Relaxed structures from a DFT study of Co on Ga's site in GaAlSb2 (P-4m2)

They can include metastable forms and reference structures, such as a clean host or a free molecule. Learned potentials proposed many of the starting structures, and made any amorphous part.

A periodic cell (Al12CoGa11Sb24, charge +2, net moment 2 μB), relaxed in DD-RSH-CAM:
48
Lattice="-4.3383 -8.6766 -6.1288 4.3383 -8.6766 6.1288 -8.6766 4.3383 6.1288" pbc="T T T"
Al -6.515 -6.517 -3.092
Sb -6.506 -8.695 -1.552
Sb -2.163 -8.694 -1.556
Sb -2.145 -4.334 -1.55
Sb -2.178 -13.024 -1.509
Sb -6.472 -4.339 -1.542
Ga -0.01 -12.98 -0.005
Ga -4.333 -8.679 -0.042
Ga -8.642 -4.351 -0.041
Ga -4.305 -4.348 -0.039
Co -0.002 -0.013 0.019
Sb -4.346 -10.829 1.543
Sb -8.664 -6.518 1.528
Sb -4.332 -6.515 1.517
Sb 0.004 -6.523 1.539
Sb -8.67 -2.179 1.53
Sb -4.33 -2.175 1.509
Sb 0.006 -2.24 1.539
Sb 0 -15.131 1.551
Sb -0.005 -10.817 1.555
Al -10.85 -6.535 3.031
Al -6.494 -6.508 3.041
Al -2.173 -6.501 3.043
Al -10.845 -2.177 3.032
Al -6.492 -2.18 3.029
Al -2.163 -2.191 3.03
Al -6.499 -10.848 3.085
Al -2.18 -10.831 3.059
Al 2.153 -10.807 3.077
Al 2.16 -6.516 3.066
Sb -6.483 -13.003 4.635
Sb -6.517 -8.663 4.616
Sb -2.218 -8.662 4.613
Sb 2.149 -8.656 4.643
Sb -6.497 -4.341 4.591
Sb -2.181 -4.346 4.606
Sb -6.487 -0.017 4.586
Ga -4.366 -8.66 6.147
Ga -0.037 -8.671 6.089
Ga -8.674 -4.335 6.088
Ga -4.343 -4.33 6.131
Ga -0.016 -4.323 6.125
Ga -8.66 -0.031 6.092
Ga -4.326 -0.015 6.113
Sb -4.348 -6.489 7.704
Sb -0.021 -6.507 7.671
Sb -4.332 -2.175 7.696
Al -2.176 -6.487 9.213

A periodic cell (Al12CoGa11Sb24, charge +1, net moment 1 μB), relaxed in DD-RSH-CAM:
48
Lattice="-4.3383 -8.6766 -6.1288 4.3383 -8.6766 6.1288 -8.6766 4.3383 6.1288" pbc="T T T"
Al -6.51 -6.512 -3.086
Sb -6.504 -8.685 -1.551
Sb -2.166 -8.682 -1.557
Sb -2.151 -4.325 -1.553
Sb -2.174 -13.022 -1.525
Sb -6.476 -4.336 -1.544
Ga -4.351 -12.996 0
Ga -0.011 -12.993 -0.001
Ga -8.668 -8.68 -0.001
Ga -4.335 -8.666 -0.023
Ga -8.65 -4.346 -0.026
Ga -4.312 -4.343 -0.021
Co 0 -0.003 0.006
Sb 0.005 -15.15 1.539
Sb -4.343 -10.828 1.535
Sb -0.004 -10.824 1.542
Sb -8.666 -6.51 1.531
Sb -4.336 -6.508 1.524
Sb 0.002 -6.511 1.529
Sb -8.665 -2.174 1.531
Sb -4.33 -2.166 1.509
Sb 0.01 -2.206 1.527
Al -10.855 -6.52 3.044
Al -10.845 -2.167 3.042
Al -6.491 -2.173 3.046
Al -2.16 -2.177 3.037
Al -6.5 -10.842 3.086
Al -2.177 -10.834 3.064
Al 2.155 -10.813 3.073
Al -6.5 -6.501 3.059
Al -2.171 -6.497 3.053
Al 2.156 -6.512 3.065
Sb -6.482 -13.004 4.622
Sb -6.512 -8.664 4.61
Sb -2.211 -8.663 4.601
Sb 2.158 -8.657 4.624
Sb -6.499 -4.334 4.592
Sb -2.177 -4.336 4.595
Sb -6.49 -0.005 4.586
Ga -0.028 -8.674 6.091
Ga -8.679 -4.33 6.103
Ga -4.34 -4.326 6.139
Ga -8.667 -0.011 6.104
Ga -4.359 -8.664 6.151
Sb -4.343 -6.49 7.69
Sb -0.01 -6.504 7.656
Sb -4.33 -2.17 7.685
Al -2.169 -6.49 9.207

A periodic cell (Al12CoGa11Sb24, charge -1, net moment 3 μB), relaxed in DD-RSH-CAM:
48
Lattice="-4.3383 -8.6766 -6.1288 4.3383 -8.6766 6.1288 -8.6766 4.3383 6.1288" pbc="T T T"
Co -4.337 -8.676 -6.121
Al -2.19 -10.872 -3.068
Al -6.486 -6.483 -3.069
Al -2.189 -6.479 -3.061
Sb -6.511 -8.673 -1.553
Sb -2.17 -8.678 -1.561
Sb -2.154 -13.028 -1.535
Sb -6.507 -4.327 -1.533
Sb -2.153 -4.322 -1.531
Ga 0.002 -13.028 0.025
Ga -4.337 -8.676 -0.018
Ga -0.011 -8.676 -0.014
Ga -8.688 -4.336 -0.022
Ga -4.331 -4.325 -0.005
Ga 0.004 -4.332 0.025
Sb 0.005 -15.185 1.539
Sb -4.329 -10.845 1.515
Sb -0.001 -10.838 1.517
Sb -8.68 -6.506 1.531
Sb -4.339 -6.506 1.518
Sb -0.002 -6.518 1.524
Sb -8.685 -2.172 1.535
Sb -4.33 -2.163 1.534
Sb -0.001 -2.173 1.534
Al -6.489 -10.863 3.061
Al -2.165 -10.844 3.056
Al 2.154 -10.826 3.066
Al -6.507 -6.509 3.06
Al -2.171 -6.512 3.059
Al 2.157 -6.529 3.068
Al -6.507 -2.166 3.057
Al -2.148 -2.19 3.067
Sb -6.511 -13.014 4.585
Sb -6.516 -8.68 4.583
Sb -2.181 -8.679 4.587
Sb 2.175 -8.679 4.589
Sb -2.178 -4.353 4.6
Sb -6.504 -4.337 4.588
Sb -6.514 0.001 4.584
Ga -4.348 -8.679 6.13
Ga 0.007 -8.679 6.098
Ga -4.342 -4.343 6.145
Ga 0.009 -4.348 6.124
Ga -4.34 0.002 6.123
Sb -4.338 -6.518 7.669
Sb 0.011 -6.516 7.654
Sb -4.339 -2.162 7.662
Al -2.149 -6.491 9.192

A periodic cell (Al12CoGa11Sb24, charge -2, net moment 2 μB), relaxed in DD-RSH-CAM with forces of up to 0.12 eV/Å left:
48
Lattice="-4.3383 -8.6766 -6.1288 4.3383 -8.6766 6.1288 -8.6766 4.3383 6.1288" pbc="T T T"
Al -2.24 -10.877 -3.093
Al -6.457 -6.481 -3.092
Al -2.239 -6.47 -3.083
Sb -6.517 -8.671 -1.559
Sb -2.165 -8.675 -1.582
Sb -2.159 -13.033 -1.547
Sb -6.483 -4.328 -1.534
Sb -2.127 -4.318 -1.538
Ga -8.672 -8.678 0.01
Ga -4.331 -8.671 -0.036
Ga -0.024 -8.677 -0.009
Ga -8.664 -4.33 -0.027
Ga -4.304 -4.315 -0.011
Ga -0.034 -13.077 0.073
Ga 0.004 -4.286 0.072
Sb -0.009 -15.298 1.478
Sb -4.33 -10.838 1.501
Sb -0.004 -10.846 1.515
Sb -8.69 -6.498 1.541
Sb -4.348 -6.503 1.517
Sb -0.006 -6.513 1.525
Sb -8.696 -2.174 1.55
Sb -4.33 -2.157 1.54
Sb -0.012 -2.062 1.468
Al -2.115 -2.187 3.043
Al -6.474 -10.871 3.07
Al -2.169 -10.839 3.056
Al 2.134 -10.792 3.095
Al 2.135 -6.572 3.1
Al -6.516 -6.518 3.073
Al -2.177 -6.514 3.062
Al -6.508 -2.156 3.068
Sb -6.475 -13.013 4.584
Sb -6.549 -8.688 4.605
Sb -2.206 -8.678 4.598
Sb -6.506 -4.336 4.596
Sb -2.189 -4.346 4.598
Sb -6.516 0.009 4.604
Sb 2.227 -8.687 4.654
Co -8.601 -13.013 6.027
Ga -4.375 -8.677 6.145
Ga 0.015 -8.688 6.069
Ga 0.007 -4.359 6.118
Ga -4.342 -4.347 6.163
Sb 0.018 -6.536 7.643
Sb -4.344 -6.519 7.699
Sb -4.346 -2.167 7.691
Al -2.127 -6.48 9.199

A periodic cell (Al12CoGa11Sb24, charge -2, net moment 2 μB), relaxed in DD-RSH-CAM:
48
Lattice="-4.3383 -8.6766 -6.1288 4.3383 -8.6766 6.1288 -8.6766 4.3383 6.1288" pbc="T T T"
Al -2.198 -10.875 -3.063
Al -6.486 -6.495 -3.075
Al -2.196 -6.469 -3.057
Sb -2.142 -13.04 -1.551
Sb -6.503 -8.67 -1.553
Sb -2.18 -8.672 -1.575
Sb -6.491 -4.327 -1.542
Sb -2.124 -4.311 -1.538
Ga 0.011 -13.039 0.042
Ga -8.653 -8.676 0.024
Ga -4.333 -8.666 -0.011
Ga -0.029 -8.677 -0.018
Ga -8.676 -4.329 -0.026
Ga -4.302 -4.325 0.003
Ga 0.032 -4.32 0.047
Sb 0.004 -15.205 1.541
Sb -4.339 -10.831 1.504
Sb -0.015 -10.831 1.508
Sb -8.692 -6.49 1.536
Sb -4.351 -6.514 1.524
Sb -0.02 -6.529 1.514
Sb -8.694 -2.185 1.548
Sb -4.335 -2.151 1.532
Sb -0.002 -2.151 1.539
Al -6.487 -10.848 3.056
Al -2.174 -10.834 3.055
Al 2.138 -10.822 3.061
Al -6.515 -6.526 3.066
Al -2.181 -6.526 3.062
Al 2.136 -6.542 3.063
Al -2.149 -2.173 3.061
Al -6.506 -2.148 3.063
Sb -6.493 -13.013 4.56
Sb -6.503 -8.686 4.594
Sb -2.188 -8.683 4.593
Sb 2.164 -8.686 4.587
Sb -6.524 -4.336 4.575
Sb -2.186 -4.349 4.582
Sb -6.488 0.009 4.595
Ga 0.006 -8.688 6.101
Ga 0.016 -4.351 6.121
Ga -4.353 -4.348 6.138
Ga -4.338 -8.681 6.16
Sb 0.008 -6.536 7.642
Sb -4.348 -6.507 7.682
Sb -4.351 -2.178 7.672
Al -2.143 -6.502 9.189
Co -4.323 -4.339 12.239

A periodic cell (Al12CoGa11Sb24, charge -4), relaxed in DD-RSH-CAM:
48
Lattice="-4.3383 -8.6766 -6.1288 4.3383 -8.6766 6.1288 -8.6766 4.3383 6.1288" pbc="T T T"
Co -4.278 -8.699 -6.039
Al -2.218 -10.881 -3.073
Al -6.445 -6.487 -3.092
Al -2.234 -6.468 -3.068
Sb -6.445 -8.662 -1.567
Sb -2.157 -8.671 -1.591
Sb -2.12 -13.04 -1.547
Sb -6.519 -4.317 -1.547
Sb -2.106 -4.309 -1.54
Ga -8.735 -4.328 -0.051
Ga -8.591 -8.664 0.043
Ga -4.277 -8.67 0.016
Ga -0.019 -8.677 -0.01
Ga -4.308 -4.305 -0.012
Ga 0.05 -13.016 0.084
Sb 0.001 -15.234 1.485
Sb -4.345 -10.853 1.514
Sb -4.344 -6.492 1.523
Sb -4.325 -2.134 1.534
Sb -0.002 -2.141 1.504
Sb 0.005 -10.793 1.551
Sb -0.009 -6.562 1.558
Sb -8.699 -6.457 1.552
Sb -8.704 -2.227 1.576
Al -6.482 -10.88 3.09
Al -2.167 -10.815 3.056
Al 2.159 -10.759 3.122
Al 2.158 -6.592 3.114
Al -6.505 -6.534 3.064
Al -2.179 -6.54 3.075
Al -2.116 -2.168 3.052
Al -6.492 -2.135 3.062
Sb -6.605 -13.012 4.623
Sb -6.463 -8.686 4.598
Sb -2.147 -8.684 4.608
Sb -6.527 -4.336 4.559
Sb -2.207 -4.345 4.584
Sb -6.457 0.018 4.596
Sb 2.336 -8.675 4.695
Ga 0.1 -8.679 6.081
Ga 0.018 -4.371 6.12
Ga -4.284 -8.691 6.207
Ga -4.377 -4.346 6.152
Ga -8.611 -0.008 6.214
Sb -4.35 -6.487 7.705
Sb 0.01 -6.546 7.662
Sb -4.347 -2.186 7.689
Al -2.136 -6.467 9.216

A periodic cell (Al12CoGa11Sb24, charge -4, net moment 2 μB), relaxed in DD-RSH-CAM:
48
Lattice="-4.3383 -8.6766 -6.1288 4.3383 -8.6766 6.1288 -8.6766 4.3383 6.1288" pbc="T T T"
Al -6.479 -6.487 -3.067
Al -2.185 -10.868 -3.048
Al -2.188 -6.48 -3.036
Sb -2.117 -13.043 -1.552
Sb -6.466 -8.666 -1.565
Sb -2.152 -8.676 -1.558
Sb -6.475 -4.312 -1.552
Sb -2.094 -4.308 -1.537
Ga -4.293 -13.041 0.008
Ga -8.602 -8.668 0.044
Ga -4.298 -8.666 0.027
Co -12.995 -4.341 0.014
Ga -8.643 -4.336 0.004
Ga -4.281 -4.308 0.005
Sb -4.351 -10.853 1.507
Sb -0.024 -10.83 1.54
Sb -4.354 -6.488 1.525
Sb -0.034 -6.531 1.545
Sb -4.34 -2.155 1.548
Sb 0.011 -15.205 1.554
Sb -8.694 -6.482 1.559
Sb -8.698 -2.206 1.572
Sb 0.002 -2.151 1.561
Al -6.487 -10.865 3.071
Al -2.183 -10.827 3.054
Al 2.143 -10.809 3.078
Al -6.504 -6.52 3.068
Al -2.187 -6.525 3.071
Al 2.144 -6.544 3.068
Al -6.499 -2.15 3.069
Al -2.146 -2.178 3.078
Sb -6.482 -13.013 4.6
Sb -6.463 -8.687 4.582
Sb -2.175 -8.682 4.587
Sb 2.183 -8.675 4.594
Sb -2.169 -4.357 4.589
Sb -6.505 -4.336 4.565
Sb -6.455 0.013 4.582
Ga 0.026 -8.684 6.125
Ga -8.667 -4.341 6.139
Ga -8.615 -8.691 6.183
Ga -4.295 -8.687 6.204
Ga -4.339 -4.341 6.152
Ga -8.593 0.01 6.2
Sb -4.355 -6.486 7.695
Sb 0.002 -6.527 7.66
Sb -4.353 -2.184 7.684
Al -2.145 -6.486 9.203

A periodic cell (Al12CoGa11Sb24, charge -3, net moment 1 μB), relaxed in DD-RSH-CAM:
48
Lattice="-4.3383 -8.6766 -6.1288 4.3383 -8.6766 6.1288 -8.6766 4.3383 6.1288" pbc="T T T"
Al -2.21 -10.894 -3.066
Al -6.433 -6.486 -3.099
Al -2.211 -6.461 -3.065
Sb -6.507 -8.672 -1.57
Sb -2.176 -8.675 -1.582
Sb -2.123 -13.054 -1.548
Sb -6.478 -4.331 -1.541
Sb -2.1 -4.311 -1.536
Ga -8.692 -4.336 -0.055
Ga -4.3 -13.044 0
Ga -8.649 -8.678 0.023
Ga -4.336 -8.676 -0.02
Ga -0.032 -8.686 -0.014
Ga -4.283 -4.318 0.001
Ga 0.01 -13.096 0.086
Ga 0.039 -4.281 0.088
Sb 0.033 -15.308 1.498
Sb -0.013 -10.855 1.501
Sb -4.349 -10.835 1.51
Sb -8.694 -6.49 1.539
Sb -4.346 -6.524 1.523
Sb -0.024 -6.521 1.508
Sb -4.322 -2.137 1.538
Sb 0.027 -2.071 1.505
Sb -8.689 -2.197 1.553
Al -2.169 -10.843 3.047
Al -2.101 -2.184 3.042
Al -6.483 -10.897 3.092
Al 2.13 -10.825 3.061
Al -6.515 -6.542 3.064
Al -2.175 -6.53 3.065
Al 2.127 -6.55 3.061
Al -6.496 -2.14 3.061
Sb -6.576 -13.02 4.645
Sb -6.524 -8.699 4.598
Sb -2.215 -8.693 4.596
Sb 2.138 -8.689 4.563
Sb -2.172 -4.35 4.587
Sb -6.524 -4.341 4.567
Sb -6.494 0.015 4.599
Co 4.244 -8.694 6.039
Ga -0.005 -8.685 6.082
Ga -4.35 -4.35 6.142
Ga -4.358 -8.689 6.169
Sb 0.016 -6.553 7.66
Sb -4.341 -6.513 7.695
Sb -4.345 -2.178 7.686
Al -2.13 -6.464 9.219

A periodic cell (Al12CoGa11Sb24, charge -3, net moment 3 μB), relaxed in DD-RSH-CAM:
48
Lattice="-4.3383 -8.6766 -6.1288 4.3383 -8.6766 6.1288 -8.6766 4.3383 6.1288" pbc="T T T"
Al -2.197 -10.885 -3.065
Al -6.491 -6.504 -3.07
Al -2.199 -6.473 -3.058
Sb -2.112 -13.047 -1.56
Sb -6.503 -8.677 -1.551
Sb -2.199 -8.679 -1.582
Sb -6.476 -4.329 -1.55
Sb -2.095 -4.316 -1.549
Ga -4.287 -13.035 0.005
Ga -8.633 -8.679 0.047
Ga -4.343 -8.671 0
Ga -0.042 -8.685 -0.031
Ga -8.672 -4.334 -0.034
Ga -4.27 -4.327 0.014
Sb -0.007 -15.229 1.543
Sb -4.354 -10.826 1.507
Sb -0.033 -10.822 1.511
Sb -0.038 -6.552 1.513
Sb -8.698 -6.485 1.539
Sb -4.359 -6.532 1.527
Sb -4.342 -2.14 1.538
Sb -0.009 -2.14 1.541
Sb -8.7 -2.201 1.554
Al -6.496 -10.847 3.056
Al -2.185 -10.833 3.054
Al 2.127 -10.832 3.056
Al -6.517 -6.547 3.063
Al -2.187 -6.537 3.062
Al 2.127 -6.54 3.054
Al -2.151 -2.174 3.064
Al -6.506 -2.137 3.062
Sb -6.506 -13.02 4.551
Sb -6.48 -8.696 4.594
Sb -2.199 -8.688 4.592
Sb 2.139 -8.688 4.577
Sb -2.167 -4.356 4.573
Sb -6.535 -4.343 4.552
Sb -6.462 0.009 4.596
Ga -0.014 -8.692 6.105
Ga -4.349 -4.354 6.121
Ga -8.629 -8.707 6.188
Ga -4.327 -8.689 6.186
Ga -8.608 0.012 6.193
Sb 0 -6.554 7.649
Sb -4.36 -6.503 7.683
Sb -4.359 -2.192 7.672
Al -2.15 -6.516 9.186
Co -4.351 -4.346 12.224

A periodic cell (Al12CoGa11Sb24), relaxed in DD-RSH-CAM with forces of up to 0.10 eV/Å left:
48
Lattice="-4.3383 -8.6766 -6.1288 4.3383 -8.6766 6.1288 -8.6766 4.3383 6.1288" pbc="T T T"
Al -2.177 -10.843 -3.073
Al -6.512 -6.529 -3.078
Sb -2.187 -13.046 -1.57
Sb -6.474 -4.338 -1.556
Sb -2.166 -4.312 -1.568
Sb -6.531 -8.676 -1.517
Sb -2.161 -8.676 -1.539
Ga -8.681 -8.681 0.043
Ga -4.338 -8.663 -0.018
Ga -8.643 -4.345 -0.04
Ga -4.318 -4.33 -0.011
Sb 0 -15.315 1.542
Sb -0.005 -10.892 1.503
Sb -4.333 -10.839 1.502
Sb -8.671 -6.49 1.542
Sb -4.347 -6.501 1.525
Sb -0.007 -6.473 1.513
Sb -8.656 -2.177 1.528
Sb -4.338 -2.155 1.526
Sb -0.018 -2.054 1.558
Al -2.172 -10.85 3.039
Al 2.146 -10.801 3.048
Al -10.834 -2.181 3.043
Al -6.469 -10.88 3.065
Al 2.144 -6.559 3.059
Al -6.507 -6.506 3.075
Al -2.176 -6.508 3.051
Al -6.498 -2.16 3.071
Al -2.177 -2.166 3.075
Sb -6.507 -8.695 4.59
Sb -2.198 -8.683 4.579
Sb -2.177 -4.35 4.592
Sb -6.495 -4.332 4.605
Sb -6.49 0.028 4.597
Sb -6.516 -12.99 4.654
Sb 2.184 -8.682 4.652
Ga -8.695 -8.774 6.089
Ga -4.349 -8.673 6.141
Ga -0.022 -8.677 6.087
Ga -8.676 -4.338 6.116
Ga 0.001 -4.343 6.116
Ga -8.676 0.084 6.095
Ga -4.328 -4.339 6.152
Sb -0.008 -6.515 7.649
Sb -4.332 -6.509 7.69
Sb -4.333 -2.18 7.697
Al -2.148 -6.455 9.212
Co -4.331 -4.35 12.233

A periodic cell (Al12CoGa11Sb24, net moment 2 μB), relaxed in DD-RSH-CAM:
48
Lattice="-4.3383 -8.6766 -6.1288 4.3383 -8.6766 6.1288 -8.6766 4.3383 6.1288" pbc="T T T"
Al -2.178 -10.856 -3.062
Al -6.502 -6.508 -3.067
Sb -2.171 -13.042 -1.55
Sb -6.532 -8.679 -1.523
Sb -2.161 -8.671 -1.542
Sb -6.49 -4.331 -1.539
Sb -2.161 -4.318 -1.54
Ga -8.682 -8.676 0.035
Ga -4.339 -8.665 -0.023
Ga -8.664 -4.338 -0.034
Ga -4.324 -4.325 -0.005
Co -0.002 -0.003 0
Sb -0.007 -10.856 1.51
Sb -4.33 -10.843 1.504
Sb -8.678 -6.489 1.548
Sb -4.344 -6.503 1.527
Sb -0.014 -6.507 1.518
Sb -8.667 -2.175 1.539
Sb -4.34 -2.154 1.538
Sb 0.002 -15.186 1.559
Sb -0.001 -2.172 1.559
Al -2.168 -10.85 3.04
Al 2.144 -10.827 3.041
Al 2.139 -6.54 3.048
Al -6.473 -10.869 3.056
Al -6.508 -6.504 3.069
Al -2.174 -6.506 3.051
Al -10.844 -2.156 3.057
Al -6.504 -2.157 3.07
Al -2.165 -2.179 3.069
Sb -6.505 -13.011 4.603
Sb -6.506 -8.687 4.589
Sb -2.189 -8.682 4.579
Sb 2.165 -8.686 4.589
Sb -6.498 -4.333 4.6
Sb -2.179 -4.35 4.599
Sb -6.495 0.021 4.601
Ga -8.685 -8.71 6.107
Ga -4.344 -8.678 6.133
Ga -0.006 -8.683 6.082
Ga -8.678 -4.338 6.11
Ga -4.334 -4.34 6.145
Ga 0.005 -4.348 6.114
Ga -8.674 0.023 6.114
Sb 0.01 -6.522 7.647
Sb -4.334 -6.512 7.681
Sb -4.337 -2.177 7.69
Al -2.14 -6.479 9.188

A periodic cell (Al12CoGa11Sb24, charge +1, net moment 5 μB), relaxed in DD-RSH-CAM:
48
Lattice="-4.3383 -8.6766 -6.1288 4.3383 -8.6766 6.1288 -8.6766 4.3383 6.1288" pbc="T T T"
Al -2.196 -10.869 -3.076
Al -6.492 -6.495 -3.074
Al -2.19 -6.488 -3.074
Sb -2.155 -8.68 -1.554
Sb -2.154 -13.027 -1.525
Sb -6.511 -8.681 -1.547
Sb -6.489 -4.334 -1.523
Sb -2.14 -4.329 -1.529
Ga -0.012 -13.016 0.023
Ga -4.333 -8.675 -0.032
Ga -0.007 -8.672 -0.009
Ga -8.688 -4.342 -0.041
Ga -4.319 -4.335 -0.014
Ga 0.004 -4.331 0.02
Sb 0.004 -15.165 1.546
Sb -4.322 -10.836 1.52
Sb 0.004 -10.834 1.534
Sb -8.683 -6.505 1.53
Sb -4.333 -6.513 1.525
Sb 0 -6.515 1.531
Sb -8.683 -2.18 1.531
Sb -4.329 -2.166 1.534
Sb 0.001 -2.184 1.543
Al -6.514 -6.502 3.049
Al -6.512 -2.169 3.047
Al -6.49 -10.855 3.055
Al -2.168 -10.846 3.061
Al 2.153 -10.827 3.067
Al -2.171 -6.507 3.059
Al 2.149 -6.525 3.065
Al -2.153 -2.194 3.058
Sb -6.493 -13.012 4.575
Sb -6.525 -8.672 4.593
Sb -2.185 -8.676 4.604
Sb 2.168 -8.674 4.593
Sb -2.179 -4.351 4.616
Sb -6.505 -4.336 4.596
Sb -6.513 -0.001 4.587
Co -8.674 -13.013 6.127
Ga -4.362 -8.68 6.122
Ga 0.004 -8.684 6.089
Ga -4.35 -4.341 6.142
Ga 0.003 -4.343 6.12
Ga -4.348 0.001 6.114
Sb -4.338 -6.518 7.679
Sb 0.017 -6.521 7.653
Sb -4.339 -2.16 7.675
Al -2.149 -6.494 9.184
